First-principles data

vdW-DF-cx run on Sc₃Ru₂Ni intermetallic (P4/mmm), (110) facet, film thickness 4.5 Å finished: DOS within ~0.2 eV of EF = 0.791 states/eV per atom
DFT (LDA) run on cesium potassium silver antimonide CsKAgSb (P2₁/m), neutral Ag_K, 32-atom simulation cell, with respect to the elemental phases (remark: doubtful: it includes the strain energy of another functional's geometry) finished: defect formation enthalpy ΔHf = 1.72 eV
DFT-PBEsol run on Fe3Al (Fm-3m), Nb substituting for Fe (next to 4 Al and 4 Fe), 1 in 24 finished: a = 5.698 Å, average distance from the dopant site to its 8 nearest neighbors = 2.564 Å, relative variation of the volume per atom = 1.936 %
DFT-r2SCAN run on A15 RhCr₃ finished: DOS within ~0.4 eV of EF = 1.391 states/eV per atom
DFT-PBEsol run on Cd4Hg3SeTe6 (P1), neutral Te vacancy (site 1 of 6), 28-atom cell, from the pure elements finished: defect formation enthalpy ΔHf = 1.79 eV
HISS run on TiAl intermetallic (R3̄m), (101̄1) facet, film thickness 10.0 Å finished: DOS within ~0.2 eV of EF = 0.557 states/eV per atom
MACE-MPA-0 (machine-learned potential) run on IrNi₂RuCu₂ intermetallic (C2/m) finished: average volume per atom = 12.5 A^3/atom
rVV10 run on V₂MgO₂F₈ (C2/m) finished: formation energy from the elements = -3.01 eV atom⁻¹
DFT-HSE06 run on niobium platinum germanide NbPtGe (P2₁/m), neutral V_Nb (next to 5 Ge and 5 Pt), cell size N_atoms = 36 finished: DOS within ~0.4 eV of EF = 0.369 states/eV per atom
rVV10 run on Ge2Se3 (R-3m), P substituting for Se (6-fold site), 1 in 21 finished: substitution energy = 0.79 eV
DFT-PBEsol run on YGa3Al2 (P-3m1), neutral Y vacancy, 36-atom cell, from the pure elements (remark: doubtful) finished: defect formation enthalpy ΔHf = 3.54 eV
HSE06+D3(BJ) run on SiGeSb₂Se₆ (R3) finished: average volume per atom = 24.9 A^3/atom